Simulation summary

Calculations on V(Si) in diamond cubic Si (net spin 1 μB at charge -1 and 0 μB at charge -2) with DD-r2SCAN (remark: the spin is unsure) yield a mass-weighted atomic displacement between the relaxed -1 and -2 charge states of 6.40 amu^½ Å and a maximum displacement of any atom between the q = -1 and q = -2 geometries of 0.84 Å.
With HISS, we obtain for Hg on Hf's site in monoclinic HfO2 (P21/c) (net spin 0 μB at charge +2 and 1 μB at charge +1) a mass-weighted atomic displacement between the relaxed +2 and +1 charge states of 3.39 amu^½ Å and a maximum displacement of any atom between the q = +2 and q = +1 geometries of 0.19 Å.
Calculations on Mg on Si's site next to interstitial H in alpha-quartz SiO2 (P3221) (net spin 1 μB at charge -2 and 0 μB at charge -3) with HISS (remark: one charge is never the lowest (negative U); the pair isn't bound at some charges; an unsure charge correction) yield a mass-weighted atomic displacement between the relaxed -2 and -3 charge states of 7.41 amu^½ Å and a maximum displacement of any atom between the q = -2 and q = -3 geometries of 1.45 Å.
With DD-r2SCAN, we obtain for Pd(Si) in 4H-SiC (on the hexagonal site of Si, net spin 0 μB at charge +2 and 1 μB at charge +1) a mass-weighted atomic displacement between the relaxed +2 and +1 charge states of 0.78 amu^½ Å and a maximum displacement of any atom between the q = +2 and q = +1 geometries of 0.10 Å.